Calculated properties

1. BeZn3Te4 (I-42m): HSE06 ΔHf -0.6 eV per atom
2. ordered Pb2ZnSe1.5Te1.5 (C2/m), under an applied pressure of 1.5 GPa: r²SCAN first-shell Pb bond distance (max.) 3.413 Å, ΔV/V0 -5.195 %
3. Cr2PtPdNi2 (P4/mmm): r²SCAN (remark: not the ground state; doubtful) bulk modulus B 248 GPa
4. SiBiSe3 (R-3): HSE06+D3 volume per atom 28 Å³/atom
5. CdTa2Mo (P4/mmm): LDA volume per atom 17 Å³/atom
6. BaCaZnP2 (Cmc2_1): HSE06 calculated lowest direct bandgap 1.391 eV, directionally averaged hole effective mass (harmonic mean) 0.456 m₀
7. YCu3B2 (P6/mmm): vdW-DF2 (remark: without LO-TO splitting) highest-frequency Γ mode without LO–TO splitting 376 cm-1
8. CdGePSb (Pc), P1 order with 50% unlike pairs: PBEsol volume per atom 26 Å³/atom